Within AM05, La2MnZnAs2S2 (P-4m2) is found to have a net magnetization of 0.0 μ_B/atom.
CrNi2Ga (P4/mmm) was studied in PBEsol+SOC, where its net magnetization equals 0.9 μ_B/atom.
Ca<sub>2</sub>ScFe<sub>3</sub>O<sub>8</sub> (Cm, monoclinic) (fixed Ca<sub>2</sub>ScIn<sub>3</sub>O<sub>8</sub> cell) was studied in DFT (PBEsol), where its net magnetization equals 0.9 μ_B/atom.
Ti<sub>4</sub>CoIr<sub>8</sub>Al<sub>3</sub> (P4/mmm, tetragonal) (8 GPa) was studied in DFT (PBEsol), where its net magnetization equals 0.2 μ_B/atom.
Ta2VO6 (P42/mnm) (+2% biaxial strain in the (100) plane) was studied in hybrid DFT (HSE06) (remark: not the ground state), where its net magnetization equals 0.3 μ_B/atom.
Within r²SCAN+SOC, FePt<sub>2</sub>Ni (P4/mmm, tetragonal) ((001) plane strained biaxially by +0.75%) is found to have a net magnetization of 1.3 μ_B/atom.
MnCoSn<sub>2</sub> (P6/mmm, hexagonal) (parallel spins) was studied in HSE12s, where its net magnetization equals 0.6 μ_B/atom.
Within DFT (PBEsol), Ni2In-type MnFeGe (P63/mmc) (+3% uniaxial strain along [1-100]) is found to have a net magnetization of 0.9 μ_B/atom.